compound  symmetry  system  functional  remark  result  observed
Zr2Sn2PtSe10  P3m1  -  r2SCAN+rVV10  doubtful: the gap is so narrow that the bands may be inverted  harmonic mean of the directional hole effective masses 1.571 m₀  -
ScInAlN3  P3m1, #156  +2.4% uniaxial strain along [0001], other dimensions held  GGA-PBEsol  -  harmonic mean of the directional hole effective masses 0.491 m₀; energy relative to the unstrained structure 4.926 meV atom⁻¹; stress along the uniaxial loading direction (positive for tension) 5.185 GPa  -
C2H7N3S2  P-1, #2  -  HSE06+D3(BJ)  doubtful  harmonic mean of the directional hole effective masses 4.346 m₀  -
Ag2TeBr6  R-3, #148  -  TM  doubtful  harmonic mean of the directional hole effective masses 1.111 m₀  -
TlPbCl3  Pnma, #62  -  GGA-PBEsol  -  harmonic mean of the directional hole effective masses 0.806 m₀  -
Au2I4BrCl  Pm, #6  -  PBEsol+D3  -  harmonic mean of the directional hole effective masses 0.765 m₀  -
wurtzite GaP  P63mc  +1.12% shear strain between [1-100] and [11-20]  PBEsol+D3  -  harmonic mean of the directional hole effective masses 0.262 m₀; energy relative to the unstrained structure 0.405 meV atom⁻¹; shear stress τ 0.567 GPa  unstrained GaP (F-43m): hole mass 0.5 m_e (mean value)
ScBiS3  R3c  +2% biaxial strain in the (0001) plane, other dimensions held  vdW-DF2  -  harmonic mean of the directional hole effective masses 1.039 m₀  -
SbCl5  P63/mmc, #194  at 1.5 GPa  r2SCAN+D3(BJ)  doubtful  harmonic mean of the directional hole effective masses 3.177 m₀  -
AgBC4N4  P-43m  at 1.5 GPa  r²SCAN  doubtful  harmonic mean of the directional hole effective masses 4.067 m₀  -
FrLiHgS2  I-4m2, #119  -  GGA-PBEsol  -  harmonic mean of the directional hole effective masses 0.450 m₀; Hill shear modulus 16.94 GPa; VRH Young's modulus 42.46 GPa; C11 62.90 GPa; C12 11.63 GPa  -
RbCl2  I4/mmm  -1.5% biaxial strain in the (110) plane  GGA-PBEsol  -  harmonic mean of the directional hole effective masses 1.103 m₀; energy relative to the unstrained structure 1.313 meV atom⁻¹; mean in-plane stress (negative in compression) -0.430 GPa  -
C7H5NO5  P-1  +1.6% biaxial strain in the (100) plane  rVV10  -  harmonic mean of the directional hole effective masses 2.641 m₀; energy relative to the unstrained structure 0.306 meV atom⁻¹; mean in-plane stress (negative in compression) 0.294 GPa  -
Sr3Hf2S7  I4/mmm, #139  on the lattice of Ba3Hf2S7  SCAN+rVV10  -  harmonic mean of the directional hole effective masses 0.793 m₀  -
AlSnTe3  P-31m, #162  on the lattice of AlGeTe3  rMS-RPBEl  -  harmonic mean of the directional hole effective masses 0.444 m₀  -
Li4SnSiS6  Cm, #8  -  GAM  -  harmonic mean of the directional hole effective masses 1.260 m₀  -